Computed values

Al2AsIn4N4P (space group Cm); PBEsol; ΔE_mix vs. Cm In2AlN2P and Cm In2AlN2As: 2.094 meV per atom